First-principles data

- amorphous HfO2 film surface with an areal OH density of 6.7/nm², reaction O-H* + Ru(EtCp)2 → O-Ru(EtCp)* + EtCpH (Ru(EtCp)2 = bis(ethylcyclopentadienyl)ruthenium) at a full inhibitor layer of aniline (bound by aniline + OH* → C6H6N* + H2O; 4.2 per nm²), less one molecule per cell,, in-plane cell area 1.19 nm², pressure of the gas 10 Pa: transition-state theory on rev-vdW-DF2//r²SCAN+rVV10 (remark: not checked against measurements; no saddle was found; one patch of a glass that a learned potential made; the products lie above the transition state; with estimated vibrations) log10 of the probability of reaction per gas-surface collision at 250 °C -16.5
- ZnInGaO4 (R3m), Li_Zn, ordered model, q = -1: PBEsol diagonal element of the isotropic on-site force-constant matrix of Li 3.9 eV/Å²
- the reaction Si3H8* + F* → SiH3SiH2SiH2* + HF* on Si-terminated C54-TiSi2(111): harmonic transition-state theory on RPBE//rev-vdW-DF2 log10 of the forward rate coefficient in s⁻¹ per surface site at 200 °C, for unit coverages of the reactants -3.1, log10 of the forward rate coefficient in s⁻¹ per surface site at 300 °C, for unit coverages of the reactants -0.3, log10 of the forward rate coefficient in s⁻¹ per surface site at 400 °C, for unit coverages of the reactants 1.6, log10 of the backward rate constant in site⁻¹ s⁻¹ at 300 °C and unit coverages 5.6
- methylated amorphous SiO2 (a model of SiOCH), with 2.8 Si-CH3 and 1.4 OH per nm², reaction O-H* + Ru(tmm)(CO)3 → O-Ru(CO)3(tmm·H)* (Ru(tmm)(CO)3 = tricarbonyl(trimethylenemethane)ruthenium) at a full inhibitor layer of butyltrihydroxysilane (bound by Si(nBu)(OH)3 → SiC4H11O3* + H*; 2.8 per nm²), less one molecule per cell,, 1.45 nm² cell, gas at 10 Pa: transition-state theory on HSE06-D3(BJ)//r²SCAN+rVV10 (remark: not checked against measurements; a higher saddle may lie on the way; a surface atom is drawn up, over an unknown barrier; an unconfirmed saddle; one patch of a glass that a learned potential made; the product can fall back, so it assumes a further step that takes 1 s; the slab may have a lower form; with estimated vibrations) log10(net TOF / s⁻¹) at 150 °C, without competing reactions -14.5, log10(net TOF / s⁻¹) at 250 °C, without competing reactions -13.3, log10(net TOF / s⁻¹) at 350 °C, without competing reactions -13.4